| Compound | Symmetry | Method | Shear modulus [GPa] | Young's modulus [GPa] |
|---|---|---|---|---|
| Be6Cu7 | No. 166 | r²SCAN | 77 | 198 |
| NiPt2V | No. 59 | r²SCAN | 96 | 256 |
| La10PbS16 | No. 81 | r²SCAN | 33 | 85 |
| rhombohedral potassium niobium oxide | - | r²SCAN | 41 | 111 |
| LiMoO3 | No. 161 | r²SCAN+rVV10 | 102 | 249 |
| C3Nb2Sc2 | No. 123 | r²SCAN | 142 | 348 |
| Hf2K2N3O2Y | No. 166 | r²SCAN | 72 | 180 |
| AsCuSe | No. 62 | r²SCAN | 27 | 72 |